{"formula": "MgPbSSe", "sg": "R3m", "case": "Cl substituting for Se, 25% Cl", "xc": "TASK", "largest single-site spin moment (m_max) [μ_B]": 0.069}
{"formula": "VO2", "case": "(100)-oriented slab, thickness of about 11 Å, with substitution of the outermost O by Se", "xc": "HSE06+D3(BJ)-ATM", "largest single-site spin moment (m_max) [μ_B]": 1.074}
{"formula": "beta-Ge3N4", "sg": "P63/m", "case": "neutral Ge vacancy, 28-atom cell", "xc": "GGA-PBEsol", "remark": "doubtful", "largest single-site spin moment (m_max) [μ_B]": 0.708}
{"formula": "Cr2I3Br3", "case": "sheet", "xc": "HSE", "largest single-site spin moment (m_max) [μ_B]": 3.144}
{"formula": "Mo2S3Te", "sg": "P3m1", "case": "neutral molybdenum-on-tellurium antisite (MoTe), 24-atom supercell", "xc": "HSEsol", "largest single-site spin moment (m_max) [μ_B]": 1.779}
{"formula": "AlGaN2", "sg": "P3m1", "case": "neutral H interstitial, 36-atom cell", "xc": "PBE+D3(BJ)", "largest single-site spin moment (m_max) [μ_B]": 0.295}
{"formula": "MnN2O6", "sg": "Pa-3", "xc": "GGA-PBEsol", "largest single-site spin moment (m_max) [μ_B]": 4.488}
{"formula": "SrTiO3", "sg": "R3m", "case": "vanadium substituting for titanium, 14.3% V-doped", "xc": "GGA-PBEsol", "largest single-site spin moment (m_max) [μ_B]": 0.520}
{"formula": "CrGaS2Br2", "sg": "Pmm2", "case": "two-dimensional (2D) nanosheet, number of layers: 2", "xc": "rev-vdW-DF2", "largest single-site spin moment (m_max) [μ_B]": 2.841}
{"formula": "MnS", "sg": "R-3m", "xc": "PBE+U", "largest single-site spin moment (m_max) [μ_B]": 4.408, "measured": "MnS (α, Fm-3m): ordered moment 5 μB (for Mn, 4.2 K)"}
{"formula": "Li2TaNbO6", "sg": "R3", "case": "Mo substituting for Ta, 1 in 4", "xc": "r2SCAN+rVV10", "largest single-site spin moment (m_max) [μ_B]": 0.702}
{"formula": "ScLa2FeO6", "sg": "R-3", "xc": "r²SCAN", "remark": "not the ground state", "largest single-site spin moment (m_max) [μ_B]": 3.932}
{"formula": "In7Te10", "sg": "R32", "case": "neutral vacancy on the indium sublattice (VIn) (site 3 of 3), 34-atom supercell", "xc": "r²SCAN", "largest single-site spin moment (m_max) [μ_B]": 0.110}
{"formula": "fluorite-type EuCl2", "xc": "GGA-PBEsol", "largest single-site spin moment (m_max) [μ_B]": 6.688}
{"formula": "CoCr2O4", "sg": "I4_1/amd", "xc": "r²SCAN", "largest single-site spin moment (m_max) [μ_B]": 2.846}
{"formula": "MgMnRh4O8", "sg": "F-43m", "xc": "r²SCAN", "largest single-site spin moment (m_max) [μ_B]": 3.943}